When the recoil ejection of C from the surface of bare TiC(100) slab (outermost surface C, 5-fold coordinated to Ti, one run after a 9.722 eV kick straight out along the normal, lateral cell area 0.75 nm², 0 K) is calculated with r2SCAN molecular dynamics, the carbon height increase Δh at 4.38 fs is 0.54 Å, the carbon height increase Δh at 9.17 fs is 1.07 Å, the carbon height increase Δh at 13.88 fs is 1.51 Å, the carbon height increase Δh at 20.71 fs is 2.04 Å, the carbon height increase Δh at 28.97 fs is 2.58 Å and the carbon height increase Δh at 37.34 fs is 3.02 Å.
We ran rev-vdW-DF2 on the reaction Al(CH3)F2* → Al(CH3)F* + F* on Al-terminated Al3Ta(110) (remark: this method puts whole depositions too far uphill) and found that its energy of reaction with all species adsorbed separately is 0.73 eV.
When the reaction Ga(CH3)3(g) + NH2* → NH(Ga(CH3)2)* + CH4(g) (exchange with a surface group; the two bonds swap partners) at a surface Al atom on H-terminated AlN(0001) apart from the reaction site (H adatoms at 0.75 per surface atom, one of them on an adjacent Al, 1.00 nm² cell) is calculated with rev-vdW-DF2//r2SCAN+rVV10 (remark: not checked against measurements; the surface rearranged as it relaxed), the precursor-state adsorption energy before reaction (negative = bound) is -0.45 eV, the energy of reaction between isolated reactants and isolated products is -1.22 eV, the ΔE_rxn from the separated reactants to the adsorbed products, prior to desorption is -1.64 eV and the desorption energy of the gas-phase product is 0.42 eV.
We ran rev-vdW-DF2 on W-substitutional Se in freestanding ML 2H-WSe₂ and found that its ground-state charge for electron chemical potential at midgap is 0.00 e.
We ran a collision-limit estimate on PBE0-D3(BJ) on the gas-phase reaction [IrCl(CO)2]2 → 2 IrCl(CO)2 (remark: not checked against measurements) and found that its maximum possible log10 k∞ at 200 °C, k∞ in s⁻¹ is -4.2, its maximum possible log10 k∞ at 300 °C, k∞ in s⁻¹ is 0.1 and its maximum possible log10 k∞ at 400 °C, k∞ in s⁻¹ is 3.0.
We ran PBE0-D3(BJ)//ωB97X-D3(BJ) on the gas-phase DEA channel ZnCl(NSi₂H₆) + e⁻ → ZnCl + NSi₂H₆⁻ (remark: not checked against measurements) and found that its thermochemical reaction threshold ΔE(0 K) is 0.86 eV.
When a slab model of the orthorhombic Pca21 Hf₀.₅Zr₀.₅O₂ (111) surface (free-standing, 3 cation layers) (c as the polar axis, Hf layers alternating with Zr layers, 45 Å² surface cell with 1 H⁺ bound to the negative side and 1 OH⁻ to the positive side) is calculated with LDA on r2SCAN+rVV10 geometries (remark: not checked against measurements), the surface energy γ (mean of both faces, relative to the crystal and free H2O at 0 K) is 1.14 J/m², the energy measured from the monoclinic (P21/c) bulk and a reservoir of free H₂O at 0 K is 581.6 meV per cation, the energy of the parent bulk crystal relative to the bulk monoclinic (P21/c) phase is 43.3 meV per cation and the H₂O adsorption energy per pair of charges placed on the faces, relative to the clean slab (negative if exothermic) is -2.133 eV.
When the reaction SiH4(g) → SiH3* + H* (dissociative adsorption; SiH3 goes to the Ge atom and H to the Si atom) at the two atoms of one dimer (bare Si and bare Ge) on bare silicon (001) wafer surface, 2×1 reconstructed (2.36 nm² supercell) is calculated with HSE06-D3(BJ)//r2SCAN+rVV10 (remark: r2SCAN+rVV10 missed its lab check on barriers), the energy barrier measured from the adsorbed state is 0.46 eV, the TS energy vs. separated reactants is -0.14 eV, the reverse barrier is 1.87 eV and the Ea,overall (largest energy increase from any state to a later one) is 0.46 eV.
We ran HSE06 on a-Ga₂O₃ with interstitial O (at a site where it rests at charge 0 as a peroxide ion, with O bonded to Ga at 2.14 Å, Ga at 2.16 Å, and O bonded to Ga at 1.84 Å, Fermi level at the conduction band minimum, against ½O2) (remark: a learned potential made the glass; not checked against measurements, and a related check on crystals missed; one site in one model) and found that its E_form, charge state 0 is 0.54 eV and its E_form, charge state -2 is -2.85 eV.
We ran r2SCAN ΔSCF on r2SCAN+rVV10 geometries on a surface O atom (bonded to Si, and to Hf of the adsorbate; 0.3 Å below the adsorbate-free surface's top heavy atom) beside the adsorbed product of the step O-H* + Hf(MeCp)2Me(OMe) → O-Hf(MeCp)Me(OMe)* + MeCpH on α-cristobalite SiO2(101) with 4.9 single silanols per nm² (coverage 0.61 per nm²) (remark: its lab check passed, but had no case like this; the product may have lower forms) and found that its O 1s BE (vs. E_vac of the adsorbate-free surface, one-point calibration to experiment) is 536.66 eV, its O 1s BE shift from the substrate signal is -1.32 eV, its initial-state contribution to the O 1s core-level shift relative to the substrate peak is -0.66 eV and its core-hole screening contribution to the O 1s BE shift relative to the substrate signal is -0.66 eV.
When the reaction TiBr4* + SiI3* → TiBr3* + SiBrI3* on Si-terminated TiSi(210) (axes b < c < a) is calculated with r2SCAN+rVV10//rev-vdW-DF2 (remark: the same calculation in rev-vdW-DF2 missed its lab check; an adsorbate has partly split; close to its periodic image, so may depend on the cell's size; a lower path, on which other bonds change too, may exist; a much lower path may exist; no saddle was found on the path), the energy barrier of the proposed pathway from the isolated adsorbed reactants is 1.65 eV.
We ran rev-vdW-DF2 on scission of surface-bound CHCCCHCHC into surface-bound CCHCHC and CHC on Rh(211) (remark: this method missed its lab check) and found that its activation energy from the adsorbed reactant is 1.06 eV.
We ran r2SCAN on silicon (Fd3̄m) (under (110)[001] shear, all other stress components relaxed) and found that its E_strain at shear strain γ = 1.4% is 1.0 meV per atom, its E_strain at shear strain γ = 3.5% is 6.3 meV per atom, its E_strain at shear strain γ = 7% is 25.4 meV per atom, its E_strain at shear strain γ = 10.5% is 57.3 meV per atom, its E_strain at shear strain γ = 14% is 101.7 meV per atom and its E_strain at shear strain γ = 17.5% is 158.0 meV per atom.
We ran scalar-relativistic r2SCAN on an isolated neutral P–Sr atom pair (lowest-energy electronic solution found) and found that its highest occupied molecular orbital energy at a separation of 1.8 Å is -3.33 eV, its highest occupied molecular orbital energy at a separation of 2 Å is -3.89 eV, its highest occupied molecular orbital energy at a separation of 2.2 Å is -3.55 eV and its highest occupied molecular orbital energy at a separation of 2.4 Å is -3.67 eV.
We ran transition-state theory on r2SCAN+rVV10 on the reaction CH3O3S* → CH3* + O3S* at a full inhibitor layer of methanesulfonic acid (bound by MeSO3H → CH3SO3* + ½ H2; 5.7 per nm²) on bare Ru(0001) surface (surface cell area 1.57 nm²) (remark: this method missed its lab check on layers' densities and losses; a product that is written as adsorbed lies loose; faster ways of decomposing weren't searched; the product can fall back, so it assumes a further step that takes 1 s; the products may lie far above their lowest places) and found that its log10 of the net rate per site in s⁻¹ at 150 °C, ignoring competing reactions is -14.0, its log10 of the net rate per site in s⁻¹ at 250 °C, ignoring competing reactions is -11.3, its log10 of the net rate per site in s⁻¹ at 350 °C, ignoring competing reactions is -9.5 and its log10 of the net rate per site in s⁻¹ at 450 °C, ignoring competing reactions is -8.2.
When the N-B pair (Nᵢ–B(Ga)) in gallium nitride (charge +1, spin 1, about Cs symmetry, nucleus: N with 1 N at 1.27 Å and 2 Ga at 1.96 Å, part of the defect, 1.27 Å from the atom with the most spin) is calculated with HSE06, the p-orbital spin population in the atom's PAW sphere is 0.507 electrons.